First-principles data

| formula | space group | system | theory | result |
|---|---|---|---|---|
| KIrSe2 | R-3m | fixed KIrS2 cell | LDA (VWN) | calculated minimum direct energy gap 1.022 eV |
| BaCa3S4 | Cmmm | - | DFT-r2SCAN | compression modulus 56 GPa |
| AlNbCN | P-6m2 | - | PET-MAD-S 1.6 (machine-learned potential) | compression modulus 242 GPa |
| Cu6Hf2TaAs6 | P-31m | +3% biaxial strain in the (11-20) plane | DFT-r2SCAN | N(E) within ~0.4 eV of EF 0.346 states/eV per atom; energy difference ΔE with respect to the unstrained lattice 16.51 meV/atom; mean in-plane normal stress in the tension-positive convention 5.296 GPa |